First-principles data

Task: estimate the PET-OMat-S (machine-learned potential) result for MgZnSe2 (R-3m) (+1% uniaxial strain along [0001]).
Answer: lowest zone-centre optic mode frequency (negative when imaginary) 37.87 cm⁻¹

Q: What does LDA give for PbSiSn₂ (P2₁/m, No. 11)?
A: The lowest zone-centre optic mode frequency (negative when imaginary) is 28.99 cm⁻¹.

Task: estimate the PBEsol result for GeSi3O8 (Immm) (+1.5% biaxial strain in the (010) plane).
Answer: lowest zone-centre optic mode frequency (negative when imaginary) 207.2 cm⁻¹

Task: estimate the LDA result for CNbTa (P-3m1, No. 164).
Answer: lowest zone-centre optic mode frequency (negative when imaginary) 63.81 cm⁻¹

Q: What does r2SCAN give for monoclinic yttrium niobate?
A: The lowest zone-centre optic mode frequency (negative when imaginary) is 131.1 cm⁻¹, the average ε∞ is 4.468 and the isotropically averaged refractive index n(λ → ∞) is 2.114.

Q: What does PET-OMat-S (machine-learned potential) give for a sheet of CaCdCl4 (+3% uniaxial strain in its plane, at right angles to a shortest lattice vector, other dimensions held)?
A: The lowest zone-centre optic mode frequency (negative when imaginary) is 54.62 cm⁻¹.

Task: estimate the PBE+D4 result for Ag₂BaSe₂ (I4/mmm, No. 139).
Answer: lowest zone-centre optic mode frequency (negative when imaginary) 51.62 cm⁻¹

Q: What does LDA give for galena (lead sulfide) (Fm-3m, No. 225) (+0.75% [001] uniaxial strain)?
A: The lowest zone-centre optic mode frequency (negative when imaginary) is 67.64 cm⁻¹.

Q: What does PBEsol give for ordered AlAs₀.₅Sb₀.₅ (P-4m2, No. 115) (+2% [110] uniaxial strain, lateral dimensions fixed)?
A: The lowest zone-centre optic mode frequency (negative when imaginary) is 76.54 cm⁻¹.

Q: What does MACE-MPA-0+D3(BJ) (machine-learned potential) give for As₂Bi₂GaIn₃ (P-4m2, No. 115) (same cell size and shape as In₃GaAs₂Sb₂)?
A: The lowest zone-centre optic mode frequency (negative when imaginary) is 27.97 cm⁻¹.

Q: What does PBEsol give for AsBIn₂P₂ (P3m1, No. 156)?
A: The lowest zone-centre optic mode frequency (negative when imaginary) is 39.65 cm⁻¹.

Q: What does rev-vdW-DF2 give for hexagonal boron nitride (under biaxial strain of +2% in the (0001) plane, other dimensions fixed)?
A: The lowest zone-centre optic mode frequency (negative when imaginary) is 41.82 cm⁻¹.

Task: estimate the PBE result for L12 Co₃Ta.
Answer: lowest zone-centre optic mode frequency (negative when imaginary) 164.9 cm⁻¹

Q: What does PET-OMat-S (machine-learned potential) give for In6PAs2Sb3 (P3m1)?
A: The lowest zone-centre optic mode frequency (negative when imaginary) is 22.93 cm⁻¹.

Task: estimate the PET-MAD-S 1.6 (machine-learned potential) result for a freestanding sheet of ordered W₀.₅Mo₀.₅Te₂ (+1.6% in-plane biaxial strain).
Answer: lowest zone-centre optic mode frequency (negative when imaginary) 65.71 cm⁻¹

Q: What does Stillinger-Weber (force field) give for Cd₇S₄Se₃ (R3m, No. 160)?
A: The lowest zone-centre optic mode frequency (negative when imaginary) is 33.91 cm⁻¹.